Simulation summary

Task: estimate the r2SCAN+D4 result for Mg2ZnO3 (P-3m1) (-1.2% biaxial strain in the (0001) plane).
Answer: atomic volume 9.2 Å3/atom

Q: What does DFT-PBEsol give for HgInAlTe$_{4}$ (No. 82) (-1.2% axial strain in the [110] direction)?
A: The atomic volume is 32.5 Å3/atom.

Task: estimate the DFT-PBE result for In$_{3}$GaP$_{2}$As$_{2}$ (No. 6).
Answer: atomic volume 26.8 Å3/atom

Task: estimate the PET-OMAD-S (machine-learned potential) result for Zr$_{3}$NbC$_{4}$ (No. 166) (ε$_{biax}$ = -0.5% in the (0001) plane).
Answer: atomic volume 12.1 Å3/atom

Q: What does PBE+D3(BJ) give for NbPtS$_{4}$ (No. 10)?
A: The atomic volume is 18.9 Å3/atom.

Q: What does MACE-MPA-0 (machine-learned potential) give for Ag$_{3}$GaO$_{3}$ (No. 155)?
A: The atomic volume is 15.9 Å3/atom.

Q: What does SevenNet-l3i5 (machine-learned potential) give for MgLu2O4 (I4/mmm)?
A: The atomic volume is 11.7 Å3/atom.

Task: estimate the DFT-PBE result for MoGeSi (No. 123) (ε$_{biax}$ = +1.5% in the (001) plane).
Answer: atomic volume 14.8 Å3/atom

Q: What does DFT-PBE give for CoPtAl$_{2}$ (No. 123)?
A: The atomic volume is 13.3 Å3/atom.

Q: What does DFT (LDA) give for InGa$_{3}$N$_{4}$ (No. 8) (ε$_{biax}$ = +1.5% in the (100) plane)?
A: The atomic volume is 12.3 Å3/atom.

Task: estimate the DFT-PBE result for Al3P2As (P3m1) (-1% uniaxial strain along [0001]).
Answer: atomic volume 21.7 Å3/atom

Task: estimate the DFT-PBE result for InGaAsSb (No. 156).
Answer: atomic volume 30.0 Å3/atom